Calculated properties

Compound & Symmetry & Theory & Result \\
\hline
AlMnSc & Amm2 & r²SCAN & Sc 3d orbital occupancy per atom 1.9; DOS-weighted average of E − E$_F$ over occupied Sc 3d states -1.45 eV; Mn 3d orbital occupancy per atom 5.6; DOS-weighted average of E − E$_F$ over occupied Mn 3d states -2.84 eV; Al 3p orbital occupancy per atom 2.7; DOS-weighted average of E − E$_F$ over occupied Al 3p states -2.90 eV \\
Ga$_4$CuCo$_3$ & P4/mmm & r²SCAN & Ga 4p orbital occupancy per atom 2.4; DOS-weighted average of E − E$_F$ over occupied Ga 4p states -4.64 eV \\
Cu$_3$PtLa$_3$ & Imm2 & r²SCAN & Cu 3d orbital occupancy per atom 9.7; DOS-weighted average of E − E$_F$ over occupied Cu 3d states -3.13 eV \\
skutterudite IrAs$_3$ & - & r²SCAN & Ir 5d orbital occupancy per atom 7.8; Ir 5d-band center vs. VBM (occupied states) -3.98 eV; As 4s orbital occupancy per atom 1.7; As 4s-band center vs. VBM (occupied states) -12.01 eV; As 4p orbital occupancy per atom 3.3; As 4p-band center vs. VBM (occupied states) -4.53 eV \\
hexagonal Laves phase Fe$_2$Nb & - & r²SCAN & Nb 4d orbital occupancy per atom 4.4; DOS-weighted average of E − E$_F$ over occupied Nb 4d states -2.30 eV; Fe 3d orbital occupancy per atom 6.7; DOS-weighted average of E − E$_F$ over occupied Fe 3d states -2.66 eV \\
C11H8N2OPbS & P-1 & r2SCAN+rVV10 & N 2p orbital occupancy per atom 3.6; N 2p-band center vs. VBM (occupied states) -4.23 eV; H 1s orbital occupancy per atom 0.7; H 1s-band center vs. VBM (occupied states) -6.00 eV; Pb 6s orbital occupancy per atom 1.9; Pb 6s-band center vs. VBM (occupied states) -6.29 eV \\
WSnO$_4$ & P2/c & r²SCAN & O 2p orbital occupancy per atom 4.8; O 2p-band center vs. VBM (occupied states) -3.92 eV \\
Pd6Pt2Sb & Immm & r²SCAN & Sb 5p orbital occupancy per atom 3.0; DOS-weighted average of E − E$_F$ over occupied Sb 5p states -4.78 eV \\
MoCrSr$_4$O$_8$ & C2/m & r2SCAN+U & Cr 3d orbital occupancy per atom 4.1; Cr 3d-band center vs. VBM (occupied states) -2.75 eV; Mo 4d orbital occupancy per atom 3.6; Mo 4d-band center vs. VBM (occupied states) -5.03 eV; O 2p orbital occupancy per atom 5.1; O 2p-band center vs. VBM (occupied states) -3.32 eV \\
GaPt$_5$Ni$_6$ & Immm & r²SCAN & Ni 3d orbital occupancy per atom 8.8; DOS-weighted average of E − E$_F$ over occupied Ni 3d states -2.00 eV; Pt 5d orbital occupancy per atom 9.0; DOS-weighted average of E − E$_F$ over occupied Pt 5d states -3.79 eV; Ga 4s orbital occupancy per atom 1.2; DOS-weighted average of E − E$_F$ over occupied Ga 4s states -7.81 eV \\
Ga$_2$Cu$_2$Ba & C2/c & r²SCAN & Ga 4p orbital occupancy per atom 2.7; DOS-weighted average of E − E$_F$ over occupied Ga 4p states -2.65 eV \\
Ga$_8$Rh$_3$Tb$_3$ & Immm & r²SCAN & Ga 4p orbital occupancy per atom 2.2; DOS-weighted average of E − E$_F$ over occupied Ga 4p states -3.28 eV \\
CdI2-type MnI$_2$ & - & r2SCAN+U+rVV10 & Mn 3d orbital occupancy per atom 5.2; Mn 3d-band center vs. VBM (occupied states) -3.92 eV; I 5p orbital occupancy per atom 5.5; I 5p-band center vs. VBM (occupied states) -2.02 eV \\
Mg6IrBi2 & Immm & r2SCAN+rVV10 & Ir 5d orbital occupancy per atom 9.0; DOS-weighted average of E − E$_F$ over occupied Ir 5d states -1.97 eV; Bi 6s orbital occupancy per atom 1.9; DOS-weighted average of E − E$_F$ over occupied Bi 6s states -11.18 eV; Bi 6p orbital occupancy per atom 4.8; DOS-weighted average of E − E$_F$ over occupied Bi 6p states -2.66 eV \\
rutile-type CaBr$_2$ & - & r2SCAN+rVV10 & Br 4p orbital occupancy per atom 5.8; Br 4p-band center vs. VBM (occupied states) -1.36 eV \\
MgHfIrPt & F-43m & r²SCAN & Hf 5d orbital occupancy per atom 3.1; DOS-weighted average of E − E$_F$ over occupied Hf 5d states -3.61 eV; Ir 5d orbital occupancy per atom 8.2; DOS-weighted average of E − E$_F$ over occupied Ir 5d states -3.06 eV; Pt 5d orbital occupancy per atom 9.0; DOS-weighted average of E − E$_F$ over occupied Pt 5d states -4.13 eV \\
NiSeO$_4$ & C2/c & r2SCAN+U & Ni 3d orbital occupancy per atom 8.2; Ni 3d-band center vs. VBM (occupied states) -2.92 eV; Se 4p orbital occupancy per atom 1.4; Se 4p-band center vs. VBM (occupied states) -5.83 eV; O 2p orbital occupancy per atom 4.9; O 2p-band center vs. VBM (occupied states) -2.80 eV \\
Bi$_5$AgSr$_8$ & I$\bar{4}$ & r2SCAN+rVV10 & Ag 4d orbital occupancy per atom 10; Ag 4d-band center vs. VBM (occupied states) -4.47 eV; Bi 6s orbital occupancy per atom 1.8; Bi 6s-band center vs. VBM (occupied states) -9.72 eV; Bi 6p orbital occupancy per atom 4.9; Bi 6p-band center vs. VBM (occupied states) -1.13 eV \\
Ti3MoGa2C2 & P3m1 & r²SCAN & Ti 3d orbital occupancy per atom 2.8; DOS-weighted average of E − E$_F$ over occupied Ti 3d states -2.49 eV; Mo 4d orbital occupancy per atom 5.1; DOS-weighted average of E − E$_F$ over occupied Mo 4d states -3.28 eV; Ga 4s orbital occupancy per atom 1.2; DOS-weighted average of E − E$_F$ over occupied Ga 4s states -6.18 eV \\
Zn$_5$AuAg & Imma & r²SCAN & Ag 4d orbital occupancy per atom 9.9; DOS-weighted average of E − E$_F$ over occupied Ag 4d states -5.19 eV; Au 5d orbital occupancy per atom 9.8; DOS-weighted average of E − E$_F$ over occupied Au 5d states -5.50 eV; Zn 3d orbital occupancy per atom 10; DOS-weighted average of E − E$_F$ over occupied Zn 3d states -7.80 eV \\
MoO(PO4) & Pnma & r2SCAN+U & Mo 4d orbital occupancy per atom 3.5; Mo 4d-band center vs. VBM (occupied states) -4.87 eV; P 3p orbital occupancy per atom 1.0; P 3p-band center vs. VBM (occupied states) -6.31 eV; O 2p orbital occupancy per atom 4.9; O 2p-band center vs. VBM (occupied states) -4.07 eV \\
WMo6 & I4/mmm & r²SCAN & W 5d orbital occupancy per atom 4.8; DOS-weighted average of E − E$_F$ over occupied W 5d states -3.13 eV; Mo 4d orbital occupancy per atom 5.2; DOS-weighted average of E − E$_F$ over occupied Mo 4d states -3.00 eV \\
Au$_2$LaSi$_2$ & I4/mmm & r²SCAN & La 5d orbital occupancy per atom 2.3; DOS-weighted average of E − E$_F$ over occupied La 5d states -2.98 eV; La 4f orbital occupancy per atom 0.2; DOS-weighted average of E − E$_F$ over occupied La 4f states -2.15 eV; Au 5d orbital occupancy per atom 9.6; DOS-weighted average of E − E$_F$ over occupied Au 5d states -5.52 eV \\
C$_4$N$_2$S$_6$F$_{16}$As$_2$ & P$\bar{1}$ & r2SCAN+rVV10 & C 2p orbital occupancy per atom 1.8; C 2p-band center vs. VBM (occupied states) -6.90 eV; As 4s orbital occupancy per atom 0.6; As 4s-band center vs. VBM (occupied states) -11.11 eV; As 4p orbital occupancy per atom 0.9; As 4p-band center vs. VBM (occupied states) -7.33 eV \\
LaKSiS$_4$ & P2$_1$/m & r2SCAN+rVV10 & K 3p orbital occupancy per atom 6.0; K 3p-band center vs. VBM (occupied states) -12.77 eV; La 5d orbital occupancy per atom 1.7; La 4f orbital occupancy per atom 0.2; La 4f-band center vs. VBM (occupied states) -1.27 eV; Si 3p orbital occupancy per atom 2.2 \\
Au5In2Al & Cm & r²SCAN & Au 5d orbital occupancy per atom 9.7; DOS-weighted average of E − E$_F$ over occupied Au 5d states -4.82 eV; In 5s orbital occupancy per atom 1.3; DOS-weighted average of E − E$_F$ over occupied In 5s states -5.57 eV; In 5p orbital occupancy per atom 2.2; DOS-weighted average of E − E$_F$ over occupied In 5p states -3.91 eV \\
La2Am & R-3m & r²SCAN & La 5d orbital occupancy per atom 2.2; DOS-weighted average of E − E$_F$ over occupied La 5d states -1.03 eV; La 4f orbital occupancy per atom 0.1; DOS-weighted average of E − E$_F$ over occupied La 4f states -0.77 eV; Am 6d orbital occupancy per atom 1.8; DOS-weighted average of E − E$_F$ over occupied Am 6d states -1.14 eV \\
Ga$_3$Pd$_2$RhMg$_3$ & P$\bar{6}$2m & r²SCAN & Ga 4p orbital occupancy per atom 2.5; DOS-weighted average of E − E$_F$ over occupied Ga 4p states -3.20 eV \\
AlCuAu$_2$ & C2/m & r²SCAN & Au 5d orbital occupancy per atom 9.7; DOS-weighted average of E − E$_F$ over occupied Au 5d states -5.44 eV; Cu 3d orbital occupancy per atom 9.8; DOS-weighted average of E − E$_F$ over occupied Cu 3d states -2.88 eV; Al 3p orbital occupancy per atom 2.6; DOS-weighted average of E − E$_F$ over occupied Al 3p states -4.56 eV \\
La2PuS5 & Pnma & r²SCAN & S 3p orbital occupancy per atom 4.6; S 3p-band center vs. VBM (occupied states) -2.50 eV \\
NaPb2MoF8 & P2/m & r2SCAN+U & F 2p orbital occupancy per atom 5.6; F 2p-band center vs. VBM (occupied states) -3.97 eV \\
Tl$_{21}$Cd$_9$K$_{14}$ & P$\bar{6}$2m & r²SCAN & Tl 6p orbital occupancy per atom 2.1; DOS-weighted average of E − E$_F$ over occupied Tl 6p states -2.24 eV \\